Simulation summary

compound & case & functional & remark & highest filled level relative to the polar Pca21 film's (aligned at the anions) [eV] & lowest empty level relative to the polar Pca21 film's (aligned at the anions) [eV] \\
\hline
polar orthorhombic (Pca21) ZrO2 with Y on 6.25% of the cation sites and compensating vacancies on 1.56% of the O sites & clamped to the polar phase's (001) plane at +2% biaxial strain, in its own lowest orientation, one quasi-random Zr30Y2O63 cell & HSE06 on r2SCAN+rVV10 geometries & not checked against measurements & -0.02 & 0.04 \\
ZrO2 with the monoclinic P21/c structure, Mg acceptors on 3.12% of the cation sublattice, O-site vacancies (1.56%) providing charge compensation & coherent with the (001) plane of the polar phase at +3% biaxial strain, in its own most stable orientation, one SQS supercell (Zr31MgO63) & HSE06 on r2SCAN+rVV10 geometries & not checked against measurements & 0.01 & -0.02 \\
polar orthorhombic (Pca21) HfO2 with Ce on 6.25% of the cation sites & clamped to the polar phase's (111) plane at +3% biaxial strain, in its own lowest orientation, one quasi-random Hf30Ce2O64 cell & HSE06 on r2SCAN+rVV10 geometries & not checked against measurements & 0.00 & 0.00 \\
polar orthorhombic (Pca21) HfO2 with Ba on 3.12% of the cation sites and compensating vacancies on 1.56% of the O sites & coherent with the (111) plane of the polar phase at +2% biaxial strain, in its own most stable orientation, one SQS supercell (Hf31BaO63) & HSE06 on r2SCAN+rVV10 geometries & not checked against measurements & 0.00 & 0.00 \\
vacancy-compensated Sc-doped Hf0.5Zr0.5O2 in the antipolar Pbca structure, 6.25% Sc on cation sites, 1.56% V_O on O sites & coherent with the (001) plane of the polar phase at +1% biaxial strain, in its own most stable orientation, one SQS supercell (Hf15Zr15Sc2O63) & HSE06 on r2SCAN+rVV10 geometries & not checked against measurements & -0.10 & 0.03 \\
ZrO2 with the monoclinic P21/c structure, Sr acceptors on 3.12% of the cation sublattice, O-site vacancies (1.56%) providing charge compensation & coherent with the (111) plane of the polar phase at +3% biaxial strain, in its own most stable orientation, one SQS supercell (Zr31SrO63) & HSE06 on r2SCAN+rVV10 geometries & not checked against measurements & -0.11 & -0.10 \\
vacancy-compensated La-doped Hf0.5Zr0.5O2 in the antipolar Pbca structure, 6.25% La on cation sites, 1.56% V_O on O sites & coherent with the (111) plane of the polar phase at +1% biaxial strain, in its own most stable orientation, one SQS supercell (Hf15Zr15La2O63) & HSE06 on r2SCAN+rVV10 geometries & not checked against measurements & -0.06 & 0.16 \\
Y-doped tetragonal (P42/nmc) Hf0.5Zr0.5O2 with Y on 6.25% of cation sites and compensating vacancies on 1.56% of O sites & coherent with the (111) plane of the polar phase at -1% biaxial strain, in its own most stable orientation, one SQS supercell (Hf15Zr15Y2O63) & HSE06 on r2SCAN+rVV10 geometries & not checked against measurements & -0.12 & 0.82 \\
Hf0.5Zr0.5O2 with the monoclinic P21/c structure and 6.25% cationic substitution by Ti & coherent with the (111) plane of the polar phase at +2% biaxial strain, in its own most stable orientation, one SQS supercell (Hf15Zr15Ti2O64) & HSE06 on r2SCAN+rVV10 geometries & not checked against measurements & -0.13 & 0.05 \\
vacancy-compensated Ga-doped Hf0.5Zr0.5O2 in the antipolar Pbca structure, 6.25% Ga on cation sites, 1.56% V_O on O sites & coherent with the (111) plane of the polar phase at +1% biaxial strain, in its own most stable orientation, one SQS supercell (Hf15Zr15Ga2O63) & HSE06 on r2SCAN+rVV10 geometries & not checked against measurements & -0.02 & 0.23 \\
Ca-doped tetragonal (P42/nmc) Hf0.5Zr0.5O2 with Ca on 3.12% of cation sites and compensating vacancies on 1.56% of O sites & coherent with the (001) plane of the polar phase at -2% biaxial strain, in its own most stable orientation, one SQS supercell (Zr16Hf15CaO63) & HSE06 on r2SCAN+rVV10 geometries & not checked against measurements & -0.02 & 0.38 \\
tetragonal P42/nmc Hf0.5Zr0.5O2 with Ge substituting 6.25% of the cations & coherent with the (001) plane of the polar phase at -3% biaxial strain, in its own most stable orientation, one SQS supercell (Hf15Zr15Ge2O64) & HSE06 on r2SCAN+rVV10 geometries & not checked against measurements; the tetragonal cell is distorted, and is tetragonal only on average & -0.13 & 0.37 \\
antipolar orthorhombic (Pbca) HfO2 with Ti on 6.25% of the cation sites & clamped to the polar phase's (111) plane at -1% biaxial strain, in its own lowest orientation, one quasi-random Hf30Ti2O64 cell & HSE06 on r2SCAN+rVV10 geometries & not checked against measurements & -0.12 & -0.08 \\
polar orthorhombic ZrO2 (space group Pca2₁) & polar-phase (001) in-plane lattice, ε∥ = 0%, this phase in its lowest-energy epitaxial orientation & HSE06 on r2SCAN+rVV10 geometries & not checked against measurements & 0.00 & 0.00 \\
polar orthorhombic (Pca21) ZrO2 with Ti on 6.25% of the cation sites & clamped to the polar phase's (001) plane at +3% biaxial strain, in its own lowest orientation, one quasi-random Zr30Ti2O64 cell & HSE06 on r2SCAN+rVV10 geometries & not checked against measurements & -0.01 & 0.04 \\
polar orthorhombic (Pca21) Hf0.5Zr0.5O2 with Gd on 6.25% of the cation sites and compensating vacancies on 1.56% of the O sites & coherent with the (001) plane of the polar phase at 0% biaxial strain, in its own most stable orientation, one SQS supercell (Hf15Zr15Gd2O63) & HSE06 on r2SCAN+rVV10 geometries & not checked against measurements; 4f levels left out & 0.00 & 0.00 \\